{"compound": "FrPtH", "space_group": "Cmcm", "method": "B1WC", "volume [Å³ per atom]": 25.9}